| formula | space group | case | theory | remark | RPBE transition-state energy for N₂ dissociation [eV] |
|---|---|---|---|---|---|
| Al₈Fe₉Y₂(0001) | No. 166 | - | RPBE | on the Al side of (0001), nearest to Fe, at a higher saddle than the lowest, with the bond at 1.15 Å | -0.23 |
| SnRh₃Sc₄(001) | No. 38 | - | RPBE | on the second side of (001), next to Rh and Sc, at a higher saddle than the lowest, with the bond at 1.85 Å | 0.99 |
| Y₃SiTe₂(131) | No. 12 | - | RPBE | on (131), next to Si and Y, at a higher saddle than the lowest, with the bond at 1.97 Å | 1.05 |
| Mo2P | Pnnm | (421) surface | RPBE | on (421), next to Mo, at a higher saddle than the lowest, with the bond at 1.20 Å | -0.12 |